Simulation summary

IrCo2 (P-3m1), neutral Co-on-Ir antisite, 27-atom cell by GGA-PBEsol (remark: not the ground state) => density of states within about 0.4 eV of the Fermi energy 1.318 states/eV per atom, spin polarization around the Fermi energy -30.91 %, net spin magnetic moment per cell 32.3 Bohr magnetons, maximum site-projected spin moment 1.692 Bohr magnetons
tetragonal As₃GaIn₂(100) surface (I4̄m2), 8.4 Å film by GGA-PBEsol => VBM depth below vacuum 4.88 eV
orthorhombic HfN₄Nb₃(100) surface (Imm2), 4.5 Å film by r²SCAN => density of states within about 0.2 eV of the Fermi energy 0.616 states/eV per atom
orthorhombic AlN₂Sc(010) surface (Pna2₁), 3.4 Å film by r2SCAN+rVV10 => surface energy γ 1.89 J/m^2
Ga4Te3S (Cm) by r2SCAN+D3(BJ)-ATM (remark: doubtful) => m_e* 0.26 m_e
ZnSiN2 (R3m), neutral O interstitial, 28-atom cell, from the pure elements by MACE-MPA-0 (machine-learned potential) => defect formation enthalpy ΔH_f -0.76 eV
hexagonal C₆NbTa₃W₂ (P6̄2m) by GGA-PBEsol => density of states within about 0.4 eV of the Fermi energy 0.601 states/eV per atom, mixing energy relative to TaNbC₂ and TaWC₂ in the P6̄m2 structure 11.62 meV atom⁻¹
rhombohedral As₂CaHf (R3̄m), under -0.5% of biaxial strain in the (0001) plane ({111} on the underlying cubic axes) by GGA-PBEsol => a 3.868 Å, c 20.26 Å
GeAs, Al substituting for Ge (site 3 of 3) in a sheet, 5.56% Al by GGA-PBEsol => computed maximum gap around the Fermi energy 1.321 eV, computed energy gap between occupied and unoccupied states 0.000 eV
orthorhombic AlAsGaP (Pmm2), neutral vacancy on the Ga sublattice (V_{Ga}), 32-atom cell by DFT-LDA (remark: doubtful: the moment doesn't fit the electron count, so bands are partly filled on this k-mesh) => net spin magnetic moment per cell 1.665 Bohr magnetons, maximum site-projected spin moment 0.129 Bohr magnetons
orthorhombic GeSiTaTi (Pmm2), substitutional Al impurity at the Ge site (Al_{Ge}), 25% Al by rev-vdW-DF2 => density of states within about 0.4 eV of the Fermi energy 0.517 states/eV per atom
trigonal Pt₂SSe₂Te (P3m1) by PBE+D3(BJ) => formation enthalpy -0.36 eV per atom
orthorhombic CoGeNiSi(110) surface (Pmm2), 4.4 Å film by r²SCAN => surface energy γ 1.13 J/m^2
tetragonal AsKMg(100) surface (P4/nmm), 4.6 Å film by PET-OMat-S+D3(BJ) (machine-learned potential) => surface energy γ 0.61 J/m^2
rhombohedral In₂N₇Sc₅ (R3̄m), substitutional Ti impurity at the Sc site (Ti_{Sc}) (site 1 of 3), 6.67% Ti by r²SCAN => computed maximum gap around the Fermi energy 0.953 eV, computed energy gap between occupied and unoccupied states 0.000 eV
rhombohedral CaO₁₄Sn₃Ta₄ (R3̄m) by GGA-PBEsol => volume 13.4 A^3/atom